Computed values

r²SCAN+rVV10 run on BaLaCu₂Sb₂ (barium lanthanum copper antimonide) in P-3m1, #164 finished: DOS at the Fermi level (SOC included) = 0.50 per eV per atom
r²SCAN run on LaScSn in I4/mmm finished: DOS at the Fermi level (SOC included) = 0.56 per eV per atom
r²SCAN run on intermetallic Ca₃NiPd₆Pt₂ in R-3m, #166 finished: DOS at the Fermi level (SOC included) = 0.64 per eV per atom
r²SCAN+rVV10 run on SnBiP in C2/m finished: DOS at the Fermi level (SOC included) = 0.38 per eV per atom
r²SCAN run on intermetallic MgIr₂Zn₃ in Cmmm, #65 finished: DOS at the Fermi level (SOC included) = 0.26 per eV per atom, E_coh (SOC) = 3.39 eV atom⁻¹
r²SCAN run on intermetallic ScCuAu in I4mm, #107 finished: DOS at the Fermi level (SOC included) = 0.34 per eV per atom
r²SCAN run on TaRuGe in P-6m2 finished: DOS at the Fermi level (SOC included) = 0.47 per eV per atom
r²SCAN run on SrPt₃Ge (strontium platinum germanide) in I4mm, #107 finished: DOS at the Fermi level (SOC included) = 0.25 per eV per atom
r²SCAN run on intermetallic ScZrW₄ in F-43m, #216 finished: DOS at the Fermi level (SOC included) = 0.57 per eV per atom, E_coh (SOC) = 6.69 eV atom⁻¹
r²SCAN run on intermetallic Ta₂Pd₉Ag in P4/mmm, #123 finished: DOS at the Fermi level (SOC included) = 0.20 per eV per atom
r²SCAN run on intermetallic La₂AuGa₄Al₃ in P-4m2, #115 finished: DOS at the Fermi level (SOC included) = 0.22 per eV per atom
r²SCAN run on intermetallic TaIrPd in Cmcm, #63 finished: DOS at the Fermi level (SOC included) = 0.33 per eV per atom
r²SCAN run on intermetallic MoPdPt₁₄ in P4/mmm, #123 finished: DOS at the Fermi level (SOC included) = 1.23 per eV per atom
r²SCAN run on Ti₂TaAlC₂ (titanium tantalum aluminum carbide) in P6₃/mmc, #194 finished: DOS at the Fermi level (SOC included) = 0.37 per eV per atom, E_coh (SOC) = 6.78 eV atom⁻¹
r²SCAN run on CaTi2Ir3 in P4/mmm finished: DOS at the Fermi level (SOC included) = 0.50 per eV per atom, E_coh (SOC) = 5.89 eV atom⁻¹
r²SCAN run on LaMg₂SnSi (lanthanum magnesium tin silicide) in I4mm, #107 finished: DOS at the Fermi level (SOC included) = 0.49 per eV per atom
r²SCAN run on PbGaTeO₆ in P-31c, #163 finished: DOS at the Fermi level (SOC included) = 0.24 per eV per atom
r²SCAN run on Ta₄CP₂ in P-62m, #189 finished: DOS at the Fermi level (SOC included) = 0.47 per eV per atom, E_coh (SOC) = 7.16 eV atom⁻¹
r²SCAN run on intermetallic Sr₂Pt₄Ga₃Al in P-4m2, #115 finished: DOS at the Fermi level (SOC included) = 0.50 per eV per atom
r²SCAN run on intermetallic CaYPdPt in Amm2, #38 finished: DOS at the Fermi level (SOC included) = 0.43 per eV per atom
r²SCAN run on Hf2NiGa3 in Cm finished: DOS at the Fermi level (SOC included) = 0.41 per eV per atom
r²SCAN run on Zr₄Bi₂AsP in P-3m1, #164 finished: DOS at the Fermi level (SOC included) = 0.28 per eV per atom
r²SCAN run on K₂URuO₆ (potassium uranium ruthenium oxide) in Fm-3m, #225 finished: DOS at the Fermi level (SOC included) = 0.27 per eV per atom
r²SCAN run on intermetallic CrPt₂Cu in P4/mmm, #123 finished: DOS at the Fermi level (SOC included) = 0.48 per eV per atom, E_coh (SOC) = 4.72 eV atom⁻¹
r²SCAN run on CeAc₂PaN₄ (cerium actinium protactinium nitride) in P2/m, #10 finished: DOS at the Fermi level (SOC included) = 0.43 per eV per atom
r²SCAN+rVV10 run on Sr₉Sb₃N₂ in P-3m1, #164 finished: DOS at the Fermi level (SOC included) = 0.19 per eV per atom
r²SCAN+rVV10 run on ErY2In3Te6 in C2/m finished: DOS at the Fermi level (SOC included) = 0.014 per eV per atom
r²SCAN run on intermetallic AgIn₃Sn₂ in Cmmm, #65 finished: DOS at the Fermi level (SOC included) = 0.42 per eV per atom
r²SCAN run on intermetallic La₂In₈Sn in P4/mmm, #123 finished: DOS at the Fermi level (SOC included) = 0.49 per eV per atom
r²SCAN run on Y3Mg3Au2Zn in P-62m finished: DOS at the Fermi level (SOC included) = 0.63 per eV per atom
r²SCAN run on LaAgAuSi₂ (lanthanum silver gold silicide) in I-4m2, #119 finished: DOS at the Fermi level (SOC included) = 0.25 per eV per atom
r²SCAN run on Mg2NiIr in P4/mmm finished: DOS at the Fermi level (SOC included) = 0.38 per eV per atom, E_coh (SOC) = 3.83 eV atom⁻¹